compound	functional	remark	result
tetragonal FeF₂(101) with a trigonal Te(101̄0) overlayer	r2SCAN+rVV10	-	work of separation 0.474 J/m²; shortest distance across 2.80 Å; interface dipole -0.179 eV
Fm-3m Ni(111) on P63/mmc Ta4AlC3(0001)	r2SCAN+rVV10	-	work of separation 5.41 J/m²; shortest distance across 2.44 Å; contact potential 0.222 eV
Pm-3m HfRu(100) on Pm-3n Mo3Si(100)	r2SCAN+rVV10	-	work of separation 5.08 J/m²; shortest distance across 2.43 Å; contact potential -0.0997 eV
tetragonal Zn₃P₂(001) with a cubic SrO(100) overlayer	r2SCAN+rVV10	-	work of separation 0.807 J/m²; shortest distance across 2.02 Å; interface dipole -1.84 eV
I-42m Cu2ZnGeS4(110) on Cmc21 Y3GaO6(110)	r2SCAN+rVV10	-	work of separation 0.925 J/m²; shortest distance across 1.94 Å; interface dipole 1.11 eV
trigonal Ge₂Sb₂Te₅(0001) with an orthorhombic ZrO₂(100) overlayer	r2SCAN+rVV10	-	work of separation 0.298 J/m²; shortest distance across 3.08 Å; interface dipole 0.315 eV
P-3m1 CaI2(0001) on F-43m AlSb(111)B	r2SCAN+rVV10	-	work of separation 0.173 J/m²; shortest distance across 4.25 Å; interface dipole -0.165 eV
cubic Ge(111) with a tetragonal SrZnF₄(101) overlayer, fit 3	r2SCAN+rVV10	-	work of separation 1.10 J/m²; shortest distance across 1.83 Å; interface dipole 0.529 eV
cubic InP(110) with a monoclinic Te₂O₅(001) overlayer	r2SCAN+rVV10	-	work of separation 0.902 J/m²; shortest distance across 1.57 Å
orthorhombic BiCuS₂(001) with a cubic Ir(111) overlayer	r2SCAN+rVV10	this method failed a lab check: work of separation	work of separation 1.92 J/m²
cubic InP(110) with an orthorhombic KCuO₂(110) overlayer	r2SCAN+rVV10	-	work of separation 0.558 J/m²; shortest distance across 2.25 Å; interface dipole -2.57 eV
rhombohedral KPrO₂(101̄4) with an orthorhombic CaTiO₃(001) overlayer	r2SCAN+rVV10	-	work of separation 0.731 J/m²; shortest distance across 1.83 Å; interface dipole 1.89 eV
tetragonal BaTiO₃(100) with a cubic TiN(100) overlayer	r2SCAN+rVV10	this method failed a lab check: work of separation	work of separation 1.66 J/m²
cubic AgI(110) with a tetragonal PdS(101) overlayer	r2SCAN+rVV10	-	work of separation 0.924 J/m²; shortest distance across 2.43 Å; interface dipole -0.247 eV
tetragonal AgGaTe₂(101) with a cubic Al(111) overlayer	r2SCAN+rVV10	this method failed a lab check: work of separation	work of separation 0.887 J/m²
orthorhombic Y₄C₅(010) with a cubic Pt(111) overlayer	r2SCAN+rVV10	-	work of separation 3.93 J/m²; shortest distance across 2.08 Å; contact potential 2.66 eV
cubic AlSb(110) with a monoclinic HfS₃(001) overlayer	r2SCAN+rVV10	-	work of separation 0.373 J/m²; shortest distance across 2.29 Å; interface dipole 0.697 eV
Pm-3m YZn(110) on P4/mmm TaRu(101)	r2SCAN+rVV10	-	work of separation 3.29 J/m²; shortest distance across 2.72 Å; contact potential -1.00 eV
rhombohedral Ba₃P₂O₈(0001) with a cubic BaSnO₃(100) overlayer	r2SCAN+rVV10	-	work of separation 0.650 J/m²; shortest distance across 2.15 Å; interface dipole 1.72 eV
tetragonal AuI(001) with a hexagonal YInO₃(101̄0) overlayer	r2SCAN+rVV10	-	work of separation 0.340 J/m²; shortest distance across 3.04 Å; interface dipole -0.0889 eV
Fm-3m Pt(111) on R-3m RbLaS2(10-14), fit 4	r2SCAN+rVV10	this method failed a lab check: work of separation	work of separation 1.39 J/m²
P-3m1 Er2O2Se(01-11) on Fm-3m LiBr(100)	r2SCAN+rVV10	-	work of separation 0.840 J/m²; shortest distance across 1.90 Å; interface dipole -0.359 eV
rhombohedral MgPdF₆(0001) with a trigonal GaPO₄(0001) overlayer	r2SCAN+rVV10	-	work of separation 1.71 J/m²; shortest distance across 1.90 Å; interface dipole 1.27 eV
rhombohedral Sr₃V₂O₈(0001) with an orthorhombic FeP₂(010) overlayer	r2SCAN+rVV10	-	work of separation 0.427 J/m²; shortest distance across 3.24 Å; interface dipole 0.805 eV